{"compound": "ZrHf3O8", "space_group": "#215", "method": "revPBE", "formation energy [eV/atom]": -3.3}
{"compound": "NaGdO2", "space_group": "I41/amd", "method": "r2SCAN0", "largest spin moment on one atom [μB]": 6.911}
{"compound": "B2 CoHf", "space_group": "#221", "system": "lattice fixed to that of HfRu", "method": "WC", "density of states within about 0.2 eV of the Fermi level [states/eV per atom]": 0.726, "mean Fermi velocity [10⁵ m/s]": 3.801, "spin polarisation near the Fermi level [%]": 15.37, "largest spin moment on one atom [μB]": 1.017}
{"compound": "Fe2ScLiO4", "space_group": "#123", "method": "AM05", "magnetic moment [μB/atom]": 0.7}